DFT results

Li5In4, (0001) film, about 9 Å thick ({111} on the underlying cubic axes) | DFT-LDA (remark: doubtful) | work function 3.01 eV